1. orthorhombic Al<sub>9</sub>HfTa<sub>2</sub> in Fmmm: PBEsol E<sub>f</sub> -0.35 eV/atom
2. cubic Ba<sub>2</sub>ZnWO<sub>6</sub> (barium zinc tungstate) in Fm-3m: r²SCAN calculated minimum direct energy gap 3.499 eV
3. triclinic WSr<sub>2</sub>CO<sub>6</sub> in P-1: vdW-DF-cx (remark: doubtful) hole effective mass (harmonic mean over directions) 0.312 m₀
4. monoclinic YLaRbKTeS<sub>3</sub> in Pm: r²SCAN crystal density 3.857 g/cm³, mean nearest-neighbor separation 2.957 angstrom, unit-cell edge length a 7.412 angstrom, length of lattice vector b 4.293 angstrom, c-axis lattice parameter 8.285 angstrom, angle β between the conventional lattice vectors a and c 109.8 deg